Calculated properties

r2SCAN meta-GGA predicts that amorphous Si79Y21 oxynitride with 62% N (remark: a learned potential made the glass) has a DC dielectric constant of 9.94.
r²SCAN+rVV10 gives Ge<sub>30</sub>Te<sub>70</sub> glass (remark: a learned potential made the glass) a mass per unit volume of 5.412 g/cm³, a Young's modulus E of 21.9 GPa, a ⟨CN⟩ of 2.69, an average bond distance of 2.694 Å and an energy of formation of 0.0625 eV per atom.
r2SCAN meta-GGA gives amorphous Hf62Al27La11 oxide (remark: a learned potential made the glass) a DC dielectric constant of 17.1.
r²SCAN+rVV10 predicts that amorphous Si52Y21Mg17Al10 oxynitride with 20% N (remark: a learned potential made the glass) has a mass per unit volume of 3.439 g/cm³, a Young's modulus E of 120 GPa, a mean cation coordination number of 4.76, an average bond distance of 1.951 Å and an energy of formation of -2.80 eV per atom.
r²SCAN with HSE06's shift gives Al<sub>0.71</sub>Hf<sub>0.29</sub>O<sub>1.388</sub>N<sub>0.172</sub> glass (remark: a learned potential made the glass) a calculated Tauc gap of 5.01 eV and an index of refraction (n) for 633 nm light of 1.874.
r²SCAN with HSE06's shift predicts that Zr<sub>0.64</sub>Hf<sub>0.16</sub>Al<sub>0.12</sub>Si<sub>0.08</sub>O<sub>1.585</sub>N<sub>0.237</sub> glass (remark: a learned potential made the glass) has a calculated Tauc gap of 4.06 eV and an index of refraction (n) for 633 nm light of 2.160.
r2SCAN meta-GGA gives amorphous Sb36As9Se55 (remark: a learned potential made the glass) a DC dielectric constant of 26.3.
r²SCAN+rVV10 gives As<sub>10</sub>Sb<sub>48</sub>Te<sub>27</sub>Se<sub>15</sub> glass (remark: a learned potential made the glass) a mass per unit volume of 5.727 g/cm³, a Young's modulus E of 23.4 GPa, a ⟨CN⟩ of 2.74, an average bond distance of 2.792 Å and an energy of formation of 0.00310 eV per atom.
r²SCAN with HSE06's shift predicts that amorphous Ba40Hf30Zr30 oxide (remark: a learned potential made the glass) has a calculated Tauc gap of 5.26 eV and an index of refraction (n) for 633 nm light of 1.955.
r²SCAN+rVV10 predicts that As<sub>6</sub>Se<sub>67</sub>S<sub>27</sub> glass (remark: a learned potential made the glass) has a mass per unit volume of 3.638 g/cm³, a Young's modulus E of 10.5 GPa, a ⟨CN⟩ of 2.06, an average bond distance of 2.291 Å and an energy of formation of 0.0861 eV per atom.
r²SCAN with HSE06's shift gives amorphous C31N28Si24H17 at 2.138 g/cm³ (remark: a learned potential made the glass; this method failed a lab check: refractive index) an index of refraction (n) for 633 nm light of 2.130.
r²SCAN+rVV10 gives 72HfO<sub>2</sub>·22Ta<sub>2</sub>O<sub>5</sub>·6.1ZrO<sub>2</sub> glass (remark: a learned potential made the glass) a mass per unit volume of 8.446 g/cm³, a Young's modulus E of 112 GPa, a mean cation coordination number of 6.10, an average bond distance of 2.057 Å and an energy of formation of -3.44 eV per atom.
r²SCAN with HSE06's shift predicts that 43.9In<sub>2</sub>O<sub>3</sub>·40.3SiO<sub>2</sub>·15.8SnO<sub>2</sub> glass (remark: a learned potential made the glass) has a calculated Tauc gap of 3.01 eV and an index of refraction (n) for 633 nm light of 1.902.
r2SCAN meta-GGA predicts that amorphous Hf89Ti11 oxide (remark: a learned potential made the glass) has a DC dielectric constant of 18.8.
r²SCAN+rVV10 gives 75SiO<sub>2</sub>·14ZnO·11MgO glass (remark: a learned potential made the glass) a mass per unit volume of 2.642 g/cm³, a Young's modulus E of 67.4 GPa, a mean cation coordination number of 4.03, an average bond distance of 1.717 Å and an energy of formation of -2.81 eV per atom.
r²SCAN+rVV10 predicts that 28.2In<sub>2</sub>O<sub>3</sub>·37.2SnO<sub>2</sub>·28.2HfO<sub>2</sub>·6.4ZnO glass (remark: a learned potential made the glass) has a mass per unit volume of 7.385 g/cm³, a Young's modulus E of 126 GPa, a mean cation coordination number of 5.89, an average bond distance of 2.117 Å and an energy of formation of -2.23 eV per atom.
r²SCAN+rVV10 gives amorphous In59Sn21Zn20 oxide (remark: a learned potential made the glass) a mass per unit volume of 6.629 g/cm³, a Young's modulus E of 112 GPa, a mean cation coordination number of 5.45, an average bond distance of 2.115 Å and an energy of formation of -1.73 eV per atom.
r²SCAN with HSE06's shift gives amorphous Hf22.3Sc17.5O39.2N21.1 (remark: a learned potential made the glass) a calculated Tauc gap of 3.49 eV and an index of refraction (n) for 633 nm light of 2.359.
r²SCAN with HSE06's shift predicts that Si<sub>0.77</sub>Al<sub>0.23</sub>O<sub>1.371</sub>N<sub>0.343</sub> glass (remark: a learned potential made the glass) has a calculated Tauc gap of 6.10 eV and an index of refraction (n) for 633 nm light of 1.615.
r²SCAN with HSE06's shift predicts that 66.7In<sub>2</sub>O<sub>3</sub>·21.7SiO<sub>2</sub>·11.7ZnO glass (remark: a learned potential made the glass) has an index of refraction (n) for 633 nm light of 2.020.
r²SCAN+rVV10 gives 61TiO<sub>2</sub>·31HfO<sub>2</sub>·8PbO glass (remark: a learned potential made the glass) a mass per unit volume of 6.227 g/cm³, a Young's modulus E of 119 GPa, a mean cation coordination number of 6.01, an average bond distance of 2.060 Å and an energy of formation of -3.33 eV per atom.
r²SCAN with HSE06's shift predicts that amorphous B70Si16Al14 oxide (remark: a learned potential made the glass) has a calculated Tauc gap of 7.51 eV and an index of refraction (n) for 633 nm light of 1.485.
r2SCAN meta-GGA predicts that amorphous Ta50Ba30Al20 oxide (remark: a learned potential made the glass) has a DC dielectric constant of 14.4.
r²SCAN with HSE06's shift predicts that Ge<sub>38</sub>S<sub>62</sub> glass (remark: a learned potential made the glass; this method failed a lab check: Tauc gap, between like materials) has a calculated Tauc gap of 2.16 eV.